compound; space group; system; theory; result
GeSeSnTe (11-20); R3m; 8.4 Å film; HSEsol; calculated band gap 1.2 eV
Al3Mo4; I4/mmm; V_Mo^{0} (next to 5 Al and 9 Mo), 35-atom cell, Al-rich; PET-MAD-S 1.6 (machine-learned potential); formation energy 2.4 eV
LiNbO2; P63/mmc; Au substituting for Li, 1 in 8; MACE-MPA-0 (machine-learned potential); substitution energy 5.8 eV
AlGa2Ni3 (110); P4/mmm; 8.1 Å film; DFT-PBEsol; work function 4.8 eV